Te substituting for Al in AlN [F-43m] (1 in 27) was studied in r2SCAN+rVV10 (remark: doubtful), where its net spin moment of the cell equals 0.335 μB and its largest spin moment on one atom equals 0.035 μB. SrLaGa2 [P-1] was studied in GGA-PBEsol, where its density of states within about 0.4 eV of the Fermi level equals 0.834 states/eV per atom. Within HISS, a (100)-oriented surface of Au₃Ag [I4/mmm] (t_film = 8.1 Å) is found to have a work function of 4.69 eV. IrB₃ [P6̄m2] was studied in HSE, where its calculated band gap equals 0.00 eV.